We ran HISS on near-interface regular Si–O bond, a-La2O3 on a-SiO2 (2.7 Å into the amorphous SiO2 from interface 1, total charge 0, reaction: Si-O + a free H atom → Si• + H-O) (remark: one path at one site in one model; an end point may not be fully relaxed; may include a change elsewhere in the stack; the path dips below its end; not checked against measurements) and found that its energy of the final state relative to the neutral site alone and a free H atom is 0.07 eV.
When an O vacancy near the interface of orthorhombic Hf0.5Zr0.5O2(100) on amorphous SiO2 (1.8 Å into the amorphous SiO2 from interface 1, total charge 0, reaction: Si-Si + a free H atom → Si• + H-Si, or a bridge of H) is calculated with RPBE (remark: one path at one site in one model; an end point may not be fully relaxed; may include a change elsewhere in the stack; the path dips below its end; not checked against measurements), the energy of the final state relative to the neutral site alone and a free H atom is 0.09 eV.